DFT results

Compound & System & Method & Remark & Result \\
\hline
CHOH adsorbed on Ru(10-15) precovered with 1.2 chd per nm² & 1.69 nm² cell, chd: 1,3-cyclohexadiene & rev-vdW-DF2 & this method missed its lab check on clean surfaces & reaction energy to form it from the gases CH$_4$, H$_2$O and H$_2$ 0.81 eV \\
near-interface V_P, fully strained (pseudomorphic) In$_{0.5}$Ga$_{0.5}$P on GaAs(001) & 6.3 Å into the In0.5Ga0.5P from interface 1, at a site bonded to 2 Ga + 2 In, Fermi level at the VBM of GaAs, against black P & HISS & one site in one model; not checked against measurements & E$_{form}$(q = +1) 2.29 eV; E$_{form}$(q = 0) 3.35 eV; E$_{form}$(q = -1) 4.54 eV; E$_{form}$(q = -2) 6.06 eV \\
CH2 adsorbed on Ir(111) precovered with 3.1 acac per nm² & 1.61 nm² cell, acac: acetylacetonate & r2SCAN+rVV10//rev-vdW-DF2 & the same calculation in rev-vdW-DF2 missed its lab check on clean surfaces; the layer rearranges into a lower form than its reference; the layer has a lower arrangement that the search missed; the search may have missed a lower arrangement of the layer & formation energy relative to CH$_4$(g) and H$_2$(g) 0.88 eV \\
atomic H adsorbed on Al/Rh-terminated RhAl(110) precovered with 3.0 AlCl per nm² & 1.01 nm² cell & rev-vdW-DF2 & this method missed its lab check on clean surfaces; the search may have missed a lower arrangement of the layer & reaction energy of formation from gaseous H$_2$ -0.43 eV; ΔΔE_ads vs. clean surface (positive = weaker binding) 0.06 eV \\
substitutional nitrogen (N_O) near the interface in an amorphous HfO$_2$-on-InGaZn$_4$O$_7$ stack, both layers amorphous & 0.2 Å into the amorphous InGaZn4O7 from interface 2, at a site bonded to 2 Hf + 1 Zn, Fermi level at the VBM of amorphous InGaZn4O7, against N2 molecules and O2 molecules & HSE06 & one site in one model; includes a wider rearrangement of the stack; not converged with the cell's size; not checked against measurements & E$_{form}$(q = +4) -4.29 eV; E$_{form}$(q = +3) -2.18 eV \\
interstitial O near the SiO$_2$/4H-SiC interfaces on both polar faces & 5.0 Å into the amorphous SiO2 from interface 2, the C face, (000-1), of 4H-SiC against SiO2, bonded to 2 Si at charge 0, bonded to 2 Si at charge -2, Fermi level at the VBM of 4H-SiC, against O2 molecules & HSE06 & one site in one model; includes a wider rearrangement of the stack; the defect moves or rebonds away from this site; not converged with the cell's size; its depth differs with its charge; not checked against measurements & E$_{form}$(q = -2) 5.63 eV \\
Al(C2H5)2Cp adsorbed on Al-terminated Ni2Al3(10-11) & - & optB88-vdW//rev-vdW-DF2 & the same calculation in rev-vdW-DF2 missed its lab check; an adsorbate's ring lies on the surface, and has nearly left its metal; some starts fell apart, so it may be short-lived & formation energy (against Al(C2H5)2Cp(g)) -2.10 eV; formation energy relative to Al(s), CH$_4$(g) and H$_2$(g) 6.31 eV \\
NH$_2$ on Al/Ni-terminated NiAl(110) in the presence of preadsorbed NH (6.4 × 10¹⁴ cm⁻²) & 0.94 nm² surface supercell & optB88-vdW//rev-vdW-DF2 & the same calculation in rev-vdW-DF2 missed its lab check on clean surfaces & formation energy relative to NH$_3$(g) and H$_2$(g) -0.49 eV; ΔΔE_ads vs. clean surface (positive = weaker binding) 0.03 eV \\
Al(CH$_3$)$_2$ on Al/Co-terminated CoAl(110) in the presence of preadsorbed CH$_2$CHCH$_2$ (3.3 × 10¹⁴ cm⁻²) & 0.91 nm² surface supercell & r2SCAN+rVV10//rev-vdW-DF2 & the same calculation in rev-vdW-DF2 missed its lab check on clean surfaces; the slab's lower magnetic state isn't used & formation energy relative to Al(s), CH$_4$(g) and H$_2$(g) -0.09 eV \\
incoming C atom adsorbed on Rh(211) with 9.4 CO per nm² already on the surface & 1.07 nm² surface supercell & optB88-vdW//rev-vdW-DF2 & the same calculation in rev-vdW-DF2 missed its lab check on clean surfaces & formation energy relative to CH$_4$(g) and H$_2$(g) 1.31 eV; ΔΔE_ads vs. clean surface (positive = weaker binding) 0.24 eV \\
a Si vacancy near the interface of HfO2/SiO2 on Si(001) & 1.7 Å into the Si from interface 1, the upper (001) face of Si against SiO2, at a site bonded to 4 Si, Fermi level at the VBM of Si, against Si & HSE06 & one site in one model; includes a wider rearrangement of the stack; not checked against measurements & E$_{form}$(q = 0) 3.53 eV; E$_{form}$(q = -1) 4.18 eV \\
Al(Me-amd)(C2H5) adsorbed on Al/Cu-terminated η2-CuAl(001) (axes b < c < a) & Me-amd: N,N'-dimethylacetamidinate & rev-vdW-DF2 & this method missed its lab check & formation energy taking Al(s), CH$_4$(g), NH$_3$(g) and H$_2$(g) as the reference states 2.64 eV \\
SiHCl2 adsorbed on Si-terminated tetragonal WSi2(112) precovered with 14.5 F per nm² & 1.24 nm² cell & rev-vdW-DF2 & this method missed its lab check on clean surfaces; the surface itself rearranges; the layer rearranges into a higher form than its reference, and a lower one may exist; the layer has a lower arrangement that the search missed; may include a further rebuilding of the surface & reaction energy to form it from the gases HCl, SiH$_4$ and H$_2$ -1.76 eV \\
Co(PF$_3$)$_4$ adsorbed on (100)-oriented, Co/Si-terminated CoSi after prior adsorption of 5.1 P atoms per nm² & 1.56 nm² surface supercell & RPBE//rev-vdW-DF2 & the same calculation in rev-vdW-DF2 missed its lab check on clean surfaces; the surface itself rearranges & formation energy taking Co(s), HF(g), PH$_3$(g) and H$_2$(g) as the reference states -4.19 eV \\
H_i in the interface region of Al$_2$O$_3$ on In-terminated InAs(001) & 4.5 Å into the amorphous Al2O3 from interface 2, the lower cation-terminated (001) face of InAs against Al2O3, bonded to 1 O at charge +1, bonded to 2 Al at charge -1, Fermi level at the VBM of InAs, against H2 molecules & HSE06 & one site in one model; its depth differs with its charge; not checked against measurements & E$_{form}$(q = -1) 2.38 eV \\
SiH$_3$ on Si-terminated Mo$_3$Si(110) with a preadsorbed PF$_3$ density of 3.7 × 10¹⁴ cm⁻² & 1.35 nm² surface supercell & rev-vdW-DF2 & this method missed its lab check on clean surfaces & formation energy relative to SiH$_4$(g) and H$_2$(g) -0.69 eV; ΔΔE_ads vs. clean surface (positive = weaker binding) 0.48 eV \\